Computed values

La4SiO8 in Pnma, no. 62 / DFT (r2SCAN) / volume: 15.4 Å³ per atom
LiSr2Ge3 in Fmmm / r2SCAN+SOC (remark: The undoped crystal's own electrons and holes change the coefficient by 10 μV/K or more up to 10²⁰ per cm³ at 300 K, up to 10²¹ at 600 K and up to 10²¹ at 900 K, and the second set's often at heavier doping and lower temperature too. Those values, of which some even have their sign reversed, hang on the overlap, and on giving electrons and holes the same relaxation time. r2SCAN can close a real gap. HSE06 gives these bands no gap) / undoped Seebeck coefficient (a, 300 K): 2 μV/K / undoped Seebeck coefficient (a, 600 K): -9 μV/K / undoped Seebeck coefficient (a, 900 K): -21 μV/K / undoped Seebeck coefficient (b, 300 K): 13 μV/K / undoped Seebeck coefficient (b, 600 K): 30 μV/K / undoped Seebeck coefficient (b, 900 K): 40 μV/K
orthorhombic SrSnO3 in Pnma, O 1s core level / hybrid DFT (HSE06) / binding energy from the valence band top: 526.38 eV
half-Heusler ZrIrSb / DFT (r2SCAN) / rms displacement along one axis at 0 K (Zr): 0.033 Å / rms displacement along one axis at 0 K (Ir): 0.028 Å / rms displacement along one axis at 0 K (Sb): 0.031 Å
Ag3P11 in Cm, no. 8 / DFT (r2SCAN) / band gap's slope at 300 K (by thermal expansion): 0.04 meV/K / band gap's zero point shift (by thermal expansion): 9 meV / band gap's shift at 300 K (by thermal expansion): 16 meV
NbSe2Br2 in P-1, holes / r2SCAN+SOC (remark: The undoped crystal's own electrons and holes change the coefficient by 10 μV/K or more up to 10¹⁸ per cm³ at 900 K, and the second set's often at heavier doping and lower temperature too. Those values hang on the gap, and on giving electrons and holes the same relaxation time. r2SCAN usually makes a gap too narrow. HSE06 gives these bands a gap of 1.84 eV) / Seebeck coefficient at 900 K (doping 1e+18 per cm³): 430 μV/K / Seebeck coefficient at 900 K (doping 1e+19 per cm³): 537 μV/K / Seebeck coefficient at 900 K (doping 1e+20 per cm³): 343 μV/K / Seebeck coefficient at 900 K (doping 1e+21 per cm³): 141 μV/K
SrAg2SiSe2S2 in C2 / DFT (r2SCAN) (remark: signs depend on the cell's orientation) / piezoelectric stress coefficient (e34): -0.28 C/m² / piezoelectric stress coefficient (e36): 0.28 C/m²
MgHg2S3 in Imm2, no. 44 / r2SCAN+rVV10 and r2SCAN / largest longitudinal e: 0.66 C/m² / largest longitudinal d: 14.5 pC/N / largest shear d: 25.6 pC/N / size of hydrostatic d: 0.3 pC/N / largest longitudinal g: 107 mV m/N / largest thickness coupling k2: 3.6 %
omeiite (OsAs2) / r2SCAN+SOC (remark: The undoped crystal's own electrons and holes change the coefficient by 10 μV/K or more up to 10¹⁸ per cm³ at 600 K and up to 10¹⁹ at 900 K, and the second set's often at heavier doping and lower temperature too. Those values, of which some even have their sign reversed, hang on the gap, and on giving electrons and holes the same relaxation time. r2SCAN usually makes a gap too narrow. HSE06 gives these bands a gap of 1.20 eV) / undoped conductivity over relaxation time (a, 600 K): 0.012 ×10¹⁸ per Ω m s / undoped conductivity over relaxation time (a, 900 K): 0.23 ×10¹⁸ per Ω m s / undoped conductivity over relaxation time (b, 600 K): 0.0079 ×10¹⁸ per Ω m s / undoped conductivity over relaxation time (b, 900 K): 0.20 ×10¹⁸ per Ω m s / undoped conductivity over relaxation time (c, 600 K): 0.012 ×10¹⁸ per Ω m s / undoped conductivity over relaxation time (c, 900 K): 0.27 ×10¹⁸ per Ω m s
Ag6Te2Se in C2/m, no. 12, electron transport / r2SCAN+SOC (remark: The undoped crystal's own electrons and holes change the coefficient by 10 μV/K or more up to 10¹⁸ per cm³ at 300 K, up to 10¹⁹ at 600 K and up to 10¹⁹ at 900 K, and the second set's often at heavier doping and lower temperature too. Those values hang on the gap, and on giving electrons and holes the same relaxation time. r2SCAN usually makes a gap too narrow. HSE06 gives these bands a gap of 0.07 eV) / Seebeck coefficient at 900 K (doping 1e+18 per cm³): -52 μV/K / Seebeck coefficient at 900 K (doping 1e+19 per cm³): -78 μV/K / Seebeck coefficient at 900 K (doping 1e+20 per cm³): -129 μV/K
AgGeSiP3 in Cm, no. 8 / HSE06+SOC / undoped Seebeck coefficient with scattering by density of states (300 K): -298 μV/K / undoped Seebeck coefficient with scattering by density of states (600 K): -94 μV/K / undoped Seebeck coefficient with scattering by density of states (900 K): -33 μV/K
perovskite LuGaO3, absolute temperature 600 K / DFT (r2SCAN) / lattice thermal conductivity: 3.3 W/(m K) / isotopically pure lattice thermal conductivity: 3.3 W/(m K) / lattice thermal conductivity in 100 nm grains: 2.7 W/(m K) / lattice thermal diffusivity: 0.90 mm²/s / isochoric heat capacity: 3.63 MJ/(m³ K) / heat capacity weighted anharmonic linewidth percent of frequency: 5.3
hexagonal MnSb / DFT (r2SCAN) / strongest Raman line: 113 cm-1
NbIrSi in Pnma, no. 62, electron transport / HSE06+SOC / Seebeck coefficient at 300 K (doping 1e+18 per cm³): -1 μV/K / Seebeck coefficient at 300 K (doping 1e+19 per cm³): -1 μV/K / Seebeck coefficient at 300 K (doping 1e+20 per cm³): -2 μV/K / Seebeck coefficient at 300 K (doping 1e+21 per cm³): -7 μV/K
BiB4O6(OH)3 in P-1, electrons / HSE06+SOC (remark: The electrons are so heavy that they may hop rather than move in bands, which the calculation assumes) / highest power factor over relaxation time (300 K): 3.5 ×10¹⁰ W/(m K² s) / highest power factor over relaxation time (600 K): 4.5 ×10¹⁰ W/(m K² s) / highest power factor over relaxation time (900 K): 4.6 ×10¹⁰ W/(m K² s)
CaZnNiF6 in P42nm, no. 102 / r2SCAN+U and HSE06 / electronic permittivity: 2.21 / ionic permittivity: 4.29 / refractive index: 1.49 / birefringence: 0.030 / reflectance below the gap: 0.038 / electronic polarisability: 7.86 Å³ per formula unit